DFT results

| Formula | Space group | Method | Result |
|---|---|---|---|
| C10H7F3O3 | P-1 | r2SCAN+rVV10 | elastic stiffness C24 2.9 GPa; elastic stiffness C25 -0.8 GPa; elastic stiffness C26 -1.9 GPa; elastic stiffness C34 4.0 GPa; elastic stiffness C35 5.7 GPa; elastic stiffness C36 0.9 GPa |
| C13H14ClN3O3Pt | P-1 | r2SCAN+rVV10 | formation enthalpy -0.2 eV/atom |